DFT (r2SCAN) gives HfNbSn (I4/mmm) a density of 10.34 g/cm³, an energy above competing phases of -2 meV/atom, a cohesive energy of 5.70 eV/atom and a states at Fermi level of 0.42 per eV per atom.
DFT (r2SCAN) predicts that the (11-21) surface of ErPdSn (P-62m) has a surface energy of 1.11 J/m2.